{"compound": "Pd3Cu3In2", "space_group": "No. 47", "method": "DFT (r2SCAN)", "theoretical band gap [eV]": 0.0}